Simulation summary

Within RPBE + harmonic transition-state theory on rescaled rev-vdW-DF2 geometries and vibrations, outward diffusion of F at the Sc-terminated ScSi(010) surface (axes c < a < b, 1.7 F atoms/nm², from its most stable site 2.15 to 4.3 Å deep to that up to 2.15 Å deep) (remark: not checked against measurements) is found to have a base-10 logarithm of the rate constant in s⁻¹ at 200 °C of -4.8, a base-10 logarithm of the rate constant in s⁻¹ at 300 °C of -1.6 and a base-10 logarithm of the rate constant in s⁻¹ at 400 °C of 0.5.